Calculated properties

## clean (0001) surface of ruthenium, reaction Hf(NEtMe)4 → C12H31HfN4* + H* (by C-H scission; Hf(NEtMe)4 = tetrakis(ethylmethylamido)hafnium) at a full inhibitor layer of pyridine (bound by pyridine → pyridine*; 2.5 per nm²), less one molecule per cell,, lateral cell area 1.57 nm², under 10 Pa of gas
transition-state theory on rev-vdW-DF2//r2SCAN+rVV10 results
remark: not checked against measurements; with estimated vibrations
Arrhenius activation energy for reaction from the adsorbed state (250 °C): 0.54 eV
common logarithm of the forward reaction rate coefficient (per second, from the adsorbed state) at 250 °C: 4.6
log10 kr (reverse reaction, kr in s⁻¹) at 250 °C: 8.6
log10 of the probability of reaction per gas-surface collision at 250 °C: -6.3

## gas-phase Br/N(CH₃)₂ exchange between TiBr₄ and Al(N(CH₃)₂)3 yielding Ti(N(CH₃)₂)Br₃ and Al(N(CH₃)₂)2Br
r2SCAN-D4//ωB97X-D3(BJ) results
remark: not checked against measurements
molar reaction enthalpy ΔrH at T = 298 K: -49.1 kJ mol⁻¹

## MgO (Fm-3m), Li on Mg's site next to a vacancy of Mg, in its lowest form at each charge
DFT-r2SCAN results
remark: the supercell may bias an open shell's anisotropy; not checked against measurements
min eig(Pij), elastic dipole tensor, q = -1, EF − E_VBM = 0 (positive for expansion): 0.2 eV
median eigenvalue of Pij for q = -1 and EF = Ev (positive = lattice expansion): 1.2 eV
largest principal value of the elastic dipole tensor in charge state -1 with the Fermi level at the VBM (positive for lattice expansion): 2.0 eV

## amorphous SiO₂ surface bearing 4.1 OH groups per nm², reaction O-H* + HfCl4 → O-HfCl3* + HCl at a full inhibitor layer of 2,2,6,6-tetramethyl-3,5-heptanedione (enol) (bound by Hthd + OH* → C11H19O2* + H2O; 1.4 per nm²), less one molecule per cell,, slab cell with a surface area of 1.45 nm²
r2SCAN+rVV10 results
remark: not checked against measurements; one patch of a glass that a learned potential made; the slab has a lower form
energy of the transition state with respect to the separated reactants: -0.97 eV
ETS − EIS, with the adsorbed state as initial state (IS): 0.48 eV
ΔETS = ETS(with inhibitor) − ETS(without inhibitor), best site on each surface: -0.24 eV
reaction energy from the separated reactants to the adsorbed products: -1.03 eV
overall energy change of reaction from isolated reactants to isolated products: -0.65 eV

## hydroxylated (010) surface of β-Ga₂O₃ with terminal and bridging OH densities of 5.8 and 5.8 nm⁻² respectively, band of the O-H stretch of OH bonded to Ga (4 modes per cell), A_cell = 1.4 nm²
DFT-PBEsol results
remark: such values missed their lab check in r2SCAN+rVV10
harmonic vibrational frequency (intensity-weighted average): 3634 cm-1

## gas-phase dissociative electron attachment e⁻ + Co(MeCp) → Co + MeCp⁻
ωB97M-V//ωB97X-D3(BJ) results
remark: not checked against measurements; unsure, as CCSD(T) disagrees
0 K thermochemical threshold energy: 1.32 eV

## tetragonal Li₂Sr₃ (P4₂/mnm, No. 136), geometry optimized at the r²SCAN level
DFT-PBEsol results
remark: the structure isn't fully relaxed
ρ₀λ product along a (constant mean free path approximation): 35.6 ×10⁻¹⁶ Ω m²
c-axis ρ₀λ figure of merit in the constant-mean-free-path approximation: 35.6 ×10⁻¹⁶ Ω m²
ratio λ/⟨σ⟩ of mean free path to direction-averaged conductivity (constant λ): 35.6 ×10⁻¹⁶ Ω m²

## cubic Rh (Fm-3m, No. 225), fully relaxed (111)[-1-12] shear deformation
DFT-r2SCAN results
minimum eigenvalue of the acoustic tensor at 17.5% shear strain: 30.1 GPa